Computed values

Formula	Space group	Theory	Calculated minimum direct energy gap [eV]
monoclinic CuAg2C3N3S3	Cm	r²SCAN+D3(BJ)-ATM	2.745
monoclinic Rb2H2Te	C2/c	DFT-HSE06	3.990
K2TiCl2I4	C2/m	PBE0	2.561
rhombohedral Sr2AuO2Br	R-3m	DFT-HSE06	3.765